organosilicate glass (SiCOH) with CH2 as a quarter of its bridges (modelled as Si32C16O48H32), reaction Si-C + NH3 → Si-NH2 + H-C of one molecule with one Si-C bond, at one 1.87 Å bond picked as typical, with the attacked Si bonded to 2 O and 2 C, and the leaving C to 2 H and 2 Si at angles of 108°, 108° and 120° to the bond / PBE0-D3(BJ) on r²SCAN+rVV10 geometries (remark: barely checked against measurements; the glass is a bond-switching model; probably about 0.2 eV too low, to judge by coupled cluster on molecules) / transition state energy ETS (referenced to the free gas and pristine glass) 2.43 eV / reaction barrier measured from the molecule's most stable state beside the bond 2.67 eV